With PET-MAD-S 1.6 (machine-learned potential), we obtain for Ba2SrSc2S6 (space group I4mm) a volume per atom of 27.2 Å³ per atom.
With PBE, we obtain for a neutral As vacancy (site 2 of 2) in ordered AlP₀.₂₅As₀.₅Sb₀.₂₅ (space group Pm, no. 6) (32-site supercell) an average outward displacement of the defect's nearest neighbors of -0.125 angstrom and a maximum atomic displacement in the host lattice of 0.871 angstrom.
Calculations on Sb₂PS₂ (space group C2/m, no. 12) with PBEsol yield a volume per atom of 22.3 Å³ per atom.
With r2SCAN+rVV10, we obtain for the (10-10) surface plane of wurtzite AlP (film 10.0 angstroms in thickness) a surface energy σ of 1.03 J m-2.
Calculations on a neutral Si vacancy (next to 4 Si) in ordered Sn₀.₂₅Si₀.₇₅ (space group R-3m, no. 166) (32-atom supercell, Sn-rich conditions) with r2SCAN yield a formation enthalpy of 3.49 eV.
With rVV10, we obtain for a sheet of Mn2SbPSe6 (space group R3) (2 layers) a magnetization M of 0.80 Bohr magnetons per atom.
With PBEsol, we obtain for a (001)-oriented film of BaSi (≈10 Å thick, Ba → Sr substitution at the outermost Ba sites) a mean NN distance of 2.858 angstrom, a thickness d from the bottommost to the topmost atom of 8.563 angstrom and a nearest-neighbour distance from a substitution site to the rest of the slab of 3.280 angstrom.
Calculations on the (001) surface plane of β-TaNO (space group P2₁/c, no. 14) (film 10.2 angstroms in thickness) with AM05 yield an EA of 4.91 eV.
Calculations on InGa₂PSbAs (space group P1, no. 1) with WC (remark: doubtful: it includes the strain energy of another functional's geometry) yield an alloy formation enthalpy from the Imm2 parent compounds InGa₂PAs₂ and InGa₂PSb₂ of 9.374 meV atom⁻¹.
With PBEsol, we obtain for the (100) surface of Ti4MoN5 (space group C2/m) (4.3 Å film) a WF of 4.05 eV.
Calculations on the (11-20) surface plane of InAlNSb (space group R3m, no. 160) (film 7.7 angstroms in thickness) with LDA yield a mean NN distance of 2.092 angstrom, a vertical distance between the film's topmost and bottommost nuclei of 7.211 angstrom and a shortest interatomic contact of 1.794 angstrom.
Calculations on Ti₂Mo₂CN₃ (space group Imm2, no. 44) with MACE-MPA-0 (machine-learned potential) yield a lowest Γ-point phonon frequency excluding acoustic modes (imaginary reported as negative) of 120.6 cm^-1.